GaAs–AlAsP (P fraction 0.25) heterointerface, (001) orientation, at the in-plane lattice constant of GaAs0.875P0.125
functional: HSE06 + SOC
electron barrier from GaAs into AlAs0.75P0.25: -0.0595 eV
hole barrier from GaAs into AlAs0.75P0.25: 0.709 eV
calculated band gap of GaAs: 1.34 eV
calculated band gap of AlAs0.75P0.25: 1.98 eV